Computed values

formula & space group & system & functional & remark & result \\
\hline
FeCoGaSi & No. 216 & neutral vacant gallium site (Va$_{\mathrm{Ga}}$), 32-atom cell & r2SCAN+rVV10 & - & density of states within about 0.4 eV of the Fermi energy 0.274 states/eV per atom \\
(010) CaH$_{2}$PbO$_{2}$Br$_{2}$ surface & No. 8 & 5.8 Å film & HSE06 & - & computed band gap E$_{g}$ 4.13 eV \\
BiSbTe & No. 62 & tin at the antimony position (Sn$_{\mathrm{Sb}}$), 1 in 8 & r2SCAN & - & ΔE$_{sub}$ 0.53 eV \\
In$_{4}$Al$_{2}$N$_{3}$P$_{3}$ & No. 8 & neutral vacant nitrogen site (Va$_{\mathrm{N}}$) (2-fold site), 36-atom cell & r2SCAN & - & density of states within about 0.4 eV of the Fermi energy 0.129 states/eV per atom \\
U$_{2}$W & No. 139 & - & r2SCAN & - & density of states within about 0.4 eV of the Fermi energy 1.944 states/eV per atom \\
MoNiB$_{2}$ & No. 11 & - & MACE-MPA-0 (machine-learned potential) & - & G$_{VRH}$ 112.2 GPa; E$_{VRH}$ 300.5 GPa; Voigt-Reuss-Hill Poisson ratio ν$_{VRH}$ 0.339; speed of sound (longitudinal, polycrystalline) 7.624 km/s; polycrystalline transverse sound velocity 3.764 km/s; Debye temperature derived from elastic moduli 599.5 K \\
Sb$_{4}$Te$_{2}$Se & No. 12 & neutral vacant tellurium site (Va$_{\mathrm{Te}}$) (site 1 of 2), 42-atom cell & rVV10 & - & computed E$_{LUMO}$ − E$_{HOMO}$ 0.000 eV \\
Ti$_{3}$MoC$_{3}$N & No. 160 & boron at the carbon position (B$_{\mathrm{C}}$) (site 1 of 3), 1 in 12 & r2SCAN & - & a 3.048 Å; length of lattice vector c 29.97 Å; doped-site bond distance d$_{avg}$, averaged over the 6 nearest neighbours 2.178 Å; volumetric strain based on volume per atom 0.524 % \\
Sr$_{2}$Ni$_{4}$AlGe$_{3}$ & No. 115 & - & mBEEF & - & density of states within about 0.4 eV of the Fermi energy 0.649 states/eV per atom \\
Y$_{4}$Ir$_{2}$Pd & No. 12 & - & HISS & - & mean atomic volume 22.7 A^3/atom \\
NbW$_{4}$S$_{5}$Se$_{5}$ & No. 8 & - & rVV10 & - & E$_{f}$ -0.74 eV per atom \\
GaAl2N2As & P3m1 & - & LDA & - & density of states within about 0.4 eV of the Fermi energy 0.132 states/eV per atom \\
c-BN & - & manganese at the boron position (Mn$_{\mathrm{B}}$), 1 in 27 & DD-RSH-CAM & - & computed E$_{LUMO}$ − E$_{HOMO}$ 1.541 eV; total magnetization of the cell 4 Bohr magnetons \\
Ga8AsSb7 & Amm2 & neutral Ga interstitial, 32-atom cell, from the pure elements & rMS-RPBEl & doubtful: it includes the strain energy of another functional's geometry & formation energy 1.57 eV \\
Au2Sn & I4/mmm & (001) surface, 12.7 Å film & PBEsol & - & density of states within about 0.2 eV of the Fermi energy 0.353 states/eV per atom \\
La$_{2}$AsTe & No. 166 & - & PBEsol & - & lowest Γ-point phonon frequency excluding acoustic modes (imaginary reported as negative) 101.8 1/cm \\